Computed values

Task: estimate the GW (G₀W₀@PBEsol) result for CsCl-type FeSi (at 9 GPa).
Answer: theoretical bandgap energy 0.0 eV
Experimentally, FeSi (P213) at ambient pressure has a band gap of 0.04 eV (approximate value, correlation-induced gap).

Q: What does r2SCAN+SOC give for NbTiGe2 (space group P2/m) (on the lattice of HfTiGe2)?
A: The theoretical bandgap energy is 0.0 eV.